First-principles data

crystal; symmetry; system; theory; remark; result
Al3CuNi3; R3m; -; r2SCAN-L; -; density of states within about 0.2 eV of the Fermi level 0.916 states/eV per atom
Cu2Pd; I4/mmm; (001) slab, 17.8 Å thick film; DFT (LDA); -; density of states within about 0.2 eV of the Fermi level 0.315 states/eV per atom
Al4AgCo2Ir; R-3m; (11-20) slab, 6.3 Å thick film; DFT-PBEsol; doubtful; density of states within about 0.2 eV of the Fermi level 0.632 states/eV per atom
Ag2Pt; P-3m1; (10-11) slab, 4.6 Å thick film; HISS; -; density of states within about 0.2 eV of the Fermi level 0.337 states/eV per atom
FeB-type lanthanum monosilicide; Pnma; (001) slab, 6.0 Å thick film; DFT-PBEsol; -; density of states within about 0.2 eV of the Fermi level 0.849 states/eV per atom
W3V3N4; P4mm; (110) slab, 4.1 Å thick film; MS-B86bl; -; density of states within about 0.2 eV of the Fermi level 0.523 states/eV per atom
Nb8Mn; I4/mmm; (100) surface, 9.7 Å film; optPBE-vdW; -; density of states within about 0.2 eV of the Fermi level 1.137 states/eV per atom
Ir2TaMg; P4/mmm; (110) slab, 4.2 Å thick film; DFT (LDA); -; density of states within about 0.2 eV of the Fermi level 0.657 states/eV per atom
Ag6Au2Sb; Immm; (010) slab, 17.4 Å thick film; DFT-PBEsol; -; density of states within about 0.2 eV of the Fermi level 0.323 states/eV per atom
IrCs2Cl4Br2; I4/mmm; (101) slab, 11.9 Å thick film; DFT (LDA); -; "density of states within about 0.2 eV of the Fermi level 0.894 states/eV per atom; spin polarisation near the Fermi level -67.75 %; largest spin moment on one atom 0.636 μB"
Pt2RhTi3; -; film with its surfaces parallel to the (110) planes, ~8 Å slab cut parallel to {110} of the tetragonal parent structure, with Pd occupying the outermost Pt sites; HISS; -; "density of states within about 0.2 eV of the Fermi level 0.382 states/eV per atom; spin polarisation near the Fermi level 5.60 %; largest spin moment on one atom 1.395 μB"
NiPd2; Immm; (010) slab, 9.2 Å thick film; HISS; -; "density of states within about 0.2 eV of the Fermi level 0.299 states/eV per atom; spin polarisation near the Fermi level -28.93 %"